Simulation summary

Compound  Space group  Method  Remark  Result
trigonal Ga$_4$Mg$_3$S$_9$  P-3m1  r2SCAN+rVV10  or more  hole effective mass in the heaviest direction 50 m₀
monoclinic CrNaS$_4$Ti  Pm  r2SCAN+rVV10  -  hole effective mass in the heaviest direction 23.63 m₀; splitting between the top two valence bands at the VBM 0.12 eV; minimum energy separation to the next conduction band for states near the CBM 0.00 eV; minimum VB1–VB2 splitting over states near the VBM 0.04 eV
cubic CdI$_6$MgRb$_2$  Fm-3m  r2SCAN+rVV10  -  hole effective mass in the heaviest direction 1.12 m₀; splitting between the top two valence bands at the VBM 0.00 eV; minimum energy separation to the next conduction band for states near the CBM 3.14 eV; minimum VB1–VB2 splitting over states near the VBM 0.00 eV; energy of the lowest opposite-spin conduction state above the conduction band minimum 0.00 eV; energy separation between the VBM and the opposite-spin valence band edge 0.00 eV
BiCl3  Cmcm  r2SCAN  -  hole effective mass in the heaviest direction 2.90 m₀; splitting between the top two valence bands at the VBM 0.07 eV; minimum energy separation to the next conduction band for states near the CBM 0.91 eV; minimum VB1–VB2 splitting over states near the VBM 0.00 eV; limited m*$_{DOS}$ for electrons (r2SCAN) 0.66 m₀